Simulation summary

[HSE] 4H-silicon carbide [P6₃mc], vanadium dopant on a Si site adjacent to a Cl dopant on a C site, 4H polytype, charge +2, spin 1, on the quasi-cubic site of C and the quasi-cubic site of Si, about C3v symmetry, nucleus: V with 4 C at 1.98 to 2.41 Å and 1 Cl at 2.35 Å, part of the defect and with the most spin: net spin on the atom (in its Voronoi cell) = 1.797 electrons, net s spin on the atom (in its PAW sphere) = 0.013 electrons, net p spin on the atom (in its PAW sphere) = 0.005 electrons, net d spin on the atom (in its PAW sphere) = 1.729 electrons
[PBEsol on HSE06 geometries] polar orthorhombic hafnia [Pca2₁], Ti dopant on a Hf site, charge +2, spin 1, about C1 symmetry, nucleus: Hf with 7 O at 2.10 to 2.22 Å, 3.26 Å from the atom with the most spin (remark: a lower, rearranged state exists; the electron may be partly the host's own): net spin on the atom (in its Voronoi cell) = -0.006 electrons
[r²SCAN on HSE06 geometries] diamond cubic Si [Fd-3m], Bi on Si's site next to interstitial Si, charge 0, spin 1/2, about Cs symmetry, nucleus: Si with 4 Si at 2.29 to 2.45 Å and 1 Bi at 3.06 Å, part of the defect, 3.06 Å from the atom with the most spin: net spin on the atom (in its Voronoi cell) = 0.060 electrons
[PBEsol on HSE06 geometries] hexagonal La2O3 [P-3m1], N on O's site next to Si on La's site, charge +1, spin 1/2, on the O site with 6 La at a mean 2.73 Å, about Cs symmetry, nucleus: La with 6 O at 2.35 to 2.88 Å and 1 N at 2.75 Å, 2.75 Å from the atom with the most spin, mean of 2 alike (remark: this charge is never the stable one): net spin on the atom (in its Voronoi cell) = -0.002 electrons
[PBEsol on HSE06 geometries] MgO (magnesium oxide), interstitial H atom adjacent to a Sc dopant on a Mg site, charge +1, spin 1/2, about C3v symmetry, nucleus: Sc with 1 H at 1.93 Å and 6 O at 2.11 to 2.13 Å, part of the defect, 1.93 Å from the atom with the most spin (remark: this charge is never the stable one): net spin on the atom (in its Voronoi cell) = 0.066 electrons
[r²SCAN on HSE06 geometries] HfZrO₄ (HZO) [Pc], W dopant on a Hf site adjacent to a Si dopant on a Hf site, polar orthorhombic phase, Hf and Zr in alternate (001) planes, charge 0, spin 1, about C1 symmetry, nucleus: O with 1 W at 2.08 Å, 2 Zr at 2.15 to 2.23 Å and 1 Hf at 2.24 Å, 2.08 Å from the atom with the most spin: net spin on the atom (in its Voronoi cell) = 0.065 electrons
[PBEsol on HSE06 geometries] β-silicon nitride, Ag dopant on a Si site, charge 0, spin 3/2, about Cs symmetry, nucleus: Ag with 4 N at 1.97 to 2.05 Å, part of the defect, 1.97 Å from the atom with the most spin: net spin on the atom (in its Voronoi cell) = 0.676 electrons
[DD-PBE0 on HSE06 geometries] m-zirconium dioxide, Ti dopant on a Zr site adjacent to a Ca dopant on a Zr site, charge -1, spin 1/2, about C1 symmetry, nucleus: Ti with 6 O at 1.84 to 2.15 Å, part of the defect, 2.83 Å from the atom with the most spin (remark: this charge is never the stable one): net spin on the atom (in its Voronoi cell) = -0.021 electrons
[r²SCAN on HSE06 geometries] C [Fd-3m], Mg on C's site next to S on C's site, charge +1, spin 1/2, about C3v symmetry, nucleus: C with 4 C at 1.50 to 1.60 Å and 1 Mg at 1.95 Å, 1.59 Å from the atom with the most spin, mean of 3 alike: net spin on the atom (in its Voronoi cell) = 0.018 electrons
[DD-PBE0 on HSE06 geometries] GaP (gallium phosphide), Mg dopant on a Ga site adjacent to a Mg dopant on a Ga site, charge -1, spin 1/2, about C2v symmetry, nucleus: P with 2 Ga at 2.30 to 2.31 Å and 2 Mg at 2.49 to 2.50 Å, with the most spin (remark: probably depends on the cell's size): net spin on the atom (in its Voronoi cell) = 0.260 electrons
[HSE] GaAs (gallium arsenide), Si dopant on a Ga site adjacent to a N dopant on an As site, charge 0, spin 1/2, about Cs symmetry, nucleus: Ga with 1 N at 2.16 Å and 3 As at 2.50 to 2.51 Å, 3.34 Å from the atom with the most spin, mean of 2 alike (remark: this charge is never the stable one; probably depends on the cell's size): net spin on the atom (in its Voronoi cell) = 0.073 electrons, net s spin on the atom (in its PAW sphere) = 0.036 electrons, net p spin on the atom (in its PAW sphere) = 0.020 electrons, net d spin on the atom (in its PAW sphere) = 0.001 electrons
[r²SCAN on HSE06 geometries] α-aluminum oxide [R3̄c], Mn dopant on an Al site, charge +1, spin 3/2, about C3 symmetry, nucleus: O with 3 Al at 1.88 to 2.02 Å and 1 Mn at 1.92 Å, 1.92 Å from the atom with the most spin, mean of 3 alike: net spin on the atom (in its Voronoi cell) = 0.001 electrons